DFT results

Task: estimate the optB86b-vdW on r2SCAN geometries result for migration of the Si interstitial in zirconium mononitride (ZrN) (space group Fm-3m) (remark: not checked against measurements; a lower path may be missing).
Answer: migration barrier in all three dimensions 2.82 eV, formation energy of the highest transition state for Si migration, referenced to bulk Si 9.94 eV and direct interstitial hopping barrier (no intermediate substitutional configuration) 1.36 eV

Task: estimate the transition-state theory on r2SCAN+rVV10 result for a single Mo adatom on 2 ML pseudomorphic Ag/Mo(110) (remark: not checked against measurements; a lower route may have been missed; the added element's arrangement is assumed; the prefactor is assumed, and may be tenfold off).
Answer: kex per path, adatom ↔ surface atom (T = 25 °C) 0.027 s⁻¹, kex per path, adatom ↔ surface atom (T = 100 °C) 17 s⁻¹, kex per path, adatom ↔ surface atom (T = 250 °C) 26000 s⁻¹ and kex per path, adatom ↔ surface atom (T = 400 °C) 1.5e+06 s⁻¹

Task: estimate the r2SCAN+rVV10 result for rutile TiO2 with 1 Ti replaced by B and 1 by Ta in a supercell of 8 formula units (minimum-energy configuration among those examined, symmetry P1, at zero applied stress) (remark: not checked against measurements).
Answer: maximum displacement of oxygen atoms from their ideal sites 0.27 Å

Q: What does PBEsol on r2SCAN+rVV10 geometries give for an unsupported 6-cation-layer HfO2 (100) slab cleaved from the cubic Fm-3m phase (pristine surface, fixed symmetry) (remark: not checked against measurements)?
A: The energy of the parent bulk crystal relative to the bulk monoclinic (P21/c) phase is 203.4 meV per cation.

Task: estimate the RPBE//r2SCAN+rVV10 result for the reaction OH* → O* + H* (decomposition of an adsorbed fragment; the group's H moves to a surface N atom that is three or more bonds from its site, and its O atom bonds to a surface Al atom that is two bonds from its site) at two bonded surface atoms (Al-OH and N-H) on otherwise clean AlN(11-20) (cell area 1.07 nm²) (remark: not checked against measurements).
Answer: reaction energy 1.23 eV

Q: What does HSE06 give for a P substitutional on Si in sinoite (disilicon dinitride oxide) (most favourable atomic arrangement for each defect charge) (remark: not checked against measurements)?
A: The ε(+1/-1) − E_VBM at ΔV/V = -1.5% (hydrostatic) is 4.751 eV, the ε(+1/-1) − E_VBM at ΔV/V = +1.5% (hydrostatic) is 4.560 eV, the defect level E(+1/-1) − Ev, (001) biaxial strain of -2% is 4.944 eV, the defect level E(+1/-1) − Ev, (001) biaxial strain of +2% is 4.412 eV, the defect level E(+1/-1) − Ev, uniaxially stressed along [100] to -1% strain is 4.690 eV and the defect level E(+1/-1) − Ev, uniaxially stressed along [100] to +1% strain is 4.610 eV.

Q: What does r2SCAN+rVV10 give for scandium-doped Hf0.5Zr0.5O2, antipolar orthorhombic phase (Pbca), 6.25% of cation sites doped, 1.56% of oxygen sites vacant as compensation (polar-phase (001) in-plane lattice, ε∥ = -2%, this phase in its lowest-energy epitaxial orientation, single quasirandom Hf15Zr15Sc2O63 supercell) (remark: not checked against measurements)?
A: The energy relative to the polar o-phase (Pca2_1) film is -45.6 meV per formula unit.

Q: What does ωB97X-D3(BJ) give for the product complex of the gas-phase reaction CH3C(O)OH + Si(OH)3(Si(OH)3) → SiH(OH)3 + Si(OH)3(OC(O)(CH3)) (singlet; second reactant: a molecular model of an oxygen vacancy, which is an Si-Si bond; surface modeled: silica)?
A: The Si–O separation for the bond created by the reaction is 1.68 Å and the Si–O Mayer BO (bond made in the reaction) is 1.05.

Q: What does HSE06 (relaxed in HSE06) give for interstitial H in amorphous InGaZnO4 of low density (4.75 g/cm³) (remark: a learned potential made the glass; not checked against measurements)?
A: The inter-site standard deviation of the lowest single-step proton migration barrier between O atoms, charge +1 is 0.27 eV.

Q: What does r2SCAN-D4//ωB97X-D3(BJ) give for the gas-phase dissociative ionization e⁻ + Mo(NtBu)2(OH)2 → Mo(NtBu)2(OH) + OH⁺ + 2 e⁻ (remark: not checked against measurements)?
A: The thermodynamic energy threshold E_thr at 0 K is 17.41 eV.

Q: What does PBEsol (partly with r2SCAN force constants) + T-matrix and Boltzmann transport give for P on O's site in alpha-Al2O3 (space group R-3c) (neutral, 1 unpaired electron, 1e20 defects/cm³, averaged over directions) (remark: the same calculation in r2SCAN missed its lab check; leaves out scattering by the defect's spin or reorientation)?
A: The 300 K lattice thermal conductivity with phonon MFPs boundary-limited to 20 nm is 10.2 W/mK, the 300 K lattice thermal conductivity with phonon MFPs boundary-limited to 100 nm is 15.7 W/mK and the 300 K lattice thermal conductivity with phonon MFPs boundary-limited to 1000 nm is 22.9 W/mK.

Q: What does PBEsol give for interstitial As in C (space group Fd-3m) (charge +1, 2 unpaired electrons) (remark: from a small supercell, whose images affect the defect strongly)?
A: The As–C distance (5th nearest C atom) is 1.98 Å and the As–C stretching force constant for the 5th nearest C atom is 7.6 eV/Å².

Q: What does PBE0-D3(BJ)//ωB97X-D3(BJ) give for the electron-induced heterolysis SnH(SiH3) → SnH⁺ + SiH3⁻ in the gas phase (remark: not checked against measurements)?
A: The thermodynamic energy threshold E_thr at 0 K is 8.20 eV.

Task: estimate the PBEsol result for polar orthorhombic (Pca21) ZrO2 with Ca on 6.25% of the cation sites and compensating vacancies on 3.12% of the O sites (stress-free, one quasi-random Zr30Ca2O62 cell, single domain, axis 1 the long one and 3 along the polarization as counted from fluorite) (remark: not checked against measurements; the polar phase is strongly distorted).
Answer: stiffness coefficient C44 66 GPa, stiffness coefficient C55 56 GPa and stiffness coefficient C66 78 GPa

Q: What does LAK on r2SCAN geometries give for an O atom (neighbours Ga at 1.82 Å (which has 4 O), In at 2.10 Å (6 O), In at 2.17 Å (3 O); 2.78 Å from the defect) at an O vacancy holding one H (charge 0; as H on metal; the missing O was bonded to 2 Ga and 1 Zn; nearest metals Zn at 2.1 Å, In at 2.1 Å, In at 2.5 Å, Ga at 3.2 Å and Ga at 3.6 Å) in amorphous In-Ga-Zn oxide (In:Ga:Zn = 2:3:1) (remark: not checked against measurements; a learned potential made the glass; this form is never the stable one in HSE06)?
A: The Fermi contact coupling A_iso of ¹⁷O is -66.8 MHz, the ¹⁷O hyperfine principal value (smallest in magnitude) is -57.0 MHz, the ¹⁷O hyperfine principal value (intermediate in magnitude) is -57.2 MHz and the largest-magnitude principal component of the oxygen-17 hyperfine interaction is -86.2 MHz.

Q: What does harmonic transition-state theory on rev-vdW-DF2 give for the reaction CoH(PF3)4* → Co(PF3)4* + H* on Si-terminated CoSi2(111) (remark: this method missed its lab check on barriers)?
A: The log10(kf/s⁻¹) at 200 °C is 5.1, the log10(kf/s⁻¹) at 300 °C is 6.6, the log10(kf/s⁻¹) at 400 °C is 7.6 and the base-10 logarithm of the reactive sticking coefficient at 300 °C is -6.6.

Q: What does RPBE on r2SCAN geometries give for In on W's site in amorphous WN (mean over sites) (remark: not checked against measurements; a learned potential made the glass)?
A: The E_sub (vs. bulk In and bulk W) is 2.20 eV.

Q: What does r²SCAN give for an interstitial C atom in zinc blende gallium(III) phosphide?
A: The Q_Bader(C), q = +1 is -1.84 e, the Q_Bader(C), q = -1 is -1.56 e and the Q_Bader(C), q = -2 is -1.72 e.

Q: What does HSE06 on r2SCAN geometries give for an O atom (bonded to 2 In and 2 Ga; to 2 In and 1 Ga without the defect; 3.44 Å from the defect) at an O vacancy holding one H (charge -1; as H on metal; the missing O was bonded to 1 In and 2 Ga; nearest metals In at 1.5 Å, Ga at 1.7 Å, Ga at 2.7 Å, Ga at 3.5 Å and In at 3.7 Å) in a-InGaO (In:Ga = 1:1) (remark: such values missed their lab check; a learned potential made the glass; metals trap two of the electrons, and in HSE06 such forms are almost never as stable as charge +1)?
A: The ¹⁷O quadrupolar coupling constant C_Q is -2.45 MHz.

Task: estimate the r2SCAN+rVV10 result for the reaction Al-O + H2O → Al-OH + H-O of one molecule with one Al-O bond in MgAl2O4 in the amorphous state (at one 1.75 Å bond selected for low product energy, attacked Al coordinated by 4 O, leaving O by 2 Al and 1 Mg, its other bonds at 96° and 132° to the breaking bond) (remark: this method missed its lab check on reaction energies; a learned potential made the glass; other bonds change too; the search is unsure in glasses with a metal; the molecule falls apart with no barrier; the attacked bond doesn't fully break; includes a lasting rearrangement of the glass).
Answer: Gibbs free energy of reaction at 25 °C with each gas at 1 bar -0.66 eV, Gibbs free energy of reaction at 400 °C with each gas at 1 bar 0.00 eV and Gibbs free energy of reaction at 900 °C with each gas at 1 bar 0.83 eV

Task: estimate the RPBE on r2SCAN+rVV10 geometries result for one Cd atom on free-standing graphene with a single C vacancy whose 3 rim atoms are replaced by N (remark: not checked against measurements).
Answer: ΔE‡ for passage through the sheet, relative to the landing site 4.90 eV

Task: estimate the transition-state theory on optB88-vdW//r2SCAN+rVV10 result for the reaction [C4H9O3P]H* + Ru(EtCp)(dmpd) → [C4H9O3P]Ru(EtCp)* + Hdmpd (Ru(EtCp)(dmpd) = (2,4-dimethylpentadienyl)(ethylcyclopentadienyl)ruthenium) at a full inhibitor layer of butylphosphonic acid (bound by BuPO3H2 + OH* → PC4H10O3* + H2O; 3.4 per nm²), less one molecule per cell, on OH-terminated amorphous SiO2 (4.1 OH nm⁻²) (1.45 nm² surface unit cell, gas-phase pressure of 10 Pa) (remark: not checked against measurements; from a constrained structure, not a true saddle; one patch of a glass that a learned potential made; the slab has a lower form; with estimated vibrations).
Answer: log₁₀ of the net reaction rate per surface site (s⁻¹) at 150 °C, side reactions ignored 3.4, log₁₀ of the net reaction rate per surface site (s⁻¹) at 250 °C, side reactions ignored 1.6 and log₁₀ of the net reaction rate per surface site (s⁻¹) at 350 °C, side reactions ignored 1.9

Q: What does PBE0-D3(BJ) give for gaseous Cu(OtBu)?
A: The d_Cu-O (central atom-ligand bond) is 1.772 Å, the IAO charge on the central Cu is 0.59 e and the q(Cu) of the central atom from Bader analysis is 0.56 e.

Q: What does LDA give for polar orthorhombic (Pca21) HfO2 with Sr on 3.12% of the cation sites and compensating vacancies on 1.56% of the O sites ((111)-oriented film at -3% epitaxial strain, biaxial, one Hf31SrO63 special quasirandom structure, uniform switching through the t-phase) (remark: not checked against measurements; the tetragonal structure is no minimum here, so the path may pass by others)?
A: The energy barrier for polarization reversal is 59.3 meV per formula unit, the reaction energy of polarization switching, E_final − E_initial, without dopant rearrangement is 45.0 meV per formula unit and the Ps along c (ΔP/2) is 57.2 μC cm⁻².

Task: estimate the ωB97M-V/SMD//B3LYP-D4 with no outer waters result for the aqueous [Ag(NH3)4]⁺ ion (T-4 geometry, singlet spin state).
Answer: Ag-NH3 bond order (Wiberg) 0.14

Q: What does scalar-relativistic LDA give for a single gas-phase pair of neutral Zr and Rh atoms (lowest-lying state found, central collision (b = 0), energy in the centre-of-mass frame) (remark: not checked against measurements)?
A: The distance of closest approach r0 at E = 1000 eV is 0.673 Å and the distance of closest approach r0 at E = 3000 eV is 0.4773 Å.

Task: estimate the PBEsol + Landauer transport result for the Si-terminated fluorite CoSi2(111) / C11b WSi2(110) junction (bottom-up layer order, 4:3 surface-cell ratio, up to 2.3% applied strain, close-packed rows parallel) (remark: the same calculation in r2SCAN missed its lab check on sharp joins of pure metals; an idealized interface; sensitive to the cell, as the crystal has few channels).
Answer: specific resistance (resistance × area) 12.1 fΩ m², average electron reflection probability R from the lower CoSi2 side 92.5 %, R̄ for electrons incident from the upper WSi2 56.1 % and Landauer conductance per unit area 0.06159 ×10¹⁵ S/m²

Task: estimate the scalar-relativistic r2SCAN result for an isolated pair of neutral Nb and Sn atoms (lowest electronic state found, relative to the separate atoms) (remark: not checked against measurements).
Answer: potential energy of interaction with the atoms 0.8 Å apart 593.6 eV, potential energy of interaction with the atoms 0.9 Å apart 365.9 eV, potential energy of interaction with the atoms 1 Å apart 235.7 eV, potential energy of interaction with the atoms 1.1 Å apart 156.2 eV, potential energy of interaction with the atoms 1.2 Å apart 104.9 eV and potential energy of interaction with the atoms 1.3 Å apart 70.54 eV

Task: estimate the rev-vdW-DF2 result for the reaction CHCHC* → CHCC* + H* on Al-terminated Al3Ti(110) (remark: this method missed its lab check; the surface itself rearranges; the saddle is mainly another motion than the bond's breaking).
Answer: activation energy from the adsorbed reactant 1.20 eV

Q: What does PBEsol give for Ca-Ta codoped zincblende AlN with 25% and 12.5% of the cations replaced, respectively (fully relaxed, single Al30Ca12Ta6N48 SQS) (remark: not checked against measurements)?
A: The unit-cell parameter a is 4.625 Å.

Q: What does B3LYP-D4/C-PCM give for the second intermediate in the aqueous cleavage of the Si-N bond of Si(NH2)-NH at a corner of the cage Si4(NH)6, whose other corners bear H (a cluster model of silicon nitride) by F⁻ (3 further explicit waters, etchant at 1 mol/L, associative path; at this point: adduct)?
A: The silicon–nitrogen separation along the bond to the leaving group is 1.775 Å, the d(Si–F) of the new bond is 1.728 Å and the angle of the new bond relative to the bond to the leaving group is 93 °.

Q: What does r²SCAN give for Lu-substituted wurtzite Al0.67Sc0.33N (16.7% cation-site substitution) (fully relaxed, single Al24Sc16Lu8N48 SQS) (remark: the same calculation in r2SCAN+rVV10 missed its lab check)?
A: The kt² is 29.4 %.